Simulation summary

AM05 predicts that AlB2-type zirconium boride (-2.4% uniaxial strain parallel to [1-100]) has an electronic density of states near the Fermi level (within about 0.2 eV) of 0.095 states/eV per atom. r2SCAN+D4+SOC gives LaZn4 (I4/mmm) an electronic density of states near the Fermi level (within about 0.2 eV) of 0.311 states/eV per atom. PBEsol predicts that SrCa2Ga2As4 (C2/m) has an electronic density of states near the Fermi level (within about 0.2 eV) of 0.073 states/eV per atom. optB88-vdW gives TaCaGe (P4/nmm, No. 129) an electronic density of states near the Fermi level (within about 0.2 eV) of 0.524 states/eV per atom. PBEsol predicts that Au3In2Sb5 (R3m, No. 160) has an electronic density of states near the Fermi level (within about 0.2 eV) of 0.553 states/eV per atom. LAK predicts that Al3ZnRu2 (Cmmm, No. 65) (same cell size and shape as Ru2AuAl3) has an electronic density of states near the Fermi level (within about 0.2 eV) of 0.339 states/eV per atom. HSE06 gives D022 InPd3 (at a pressure of 7.5 GPa) an electronic density of states near the Fermi level (within about 0.2 eV) of 0.267 states/eV per atom and a ⟨v_F⟩ of 9.541 10⁵ m/s. r2SCAN predicts that plutonium(III) chloride (PuCl3) (P6_3/m, No. 176) (+1.5% equibiaxial strain in (0001)) (remark: doubtful) has an electronic density of states near the Fermi level (within about 0.2 eV) of 1.241 states/eV per atom and a spin polarization near the Fermi level of 100 %.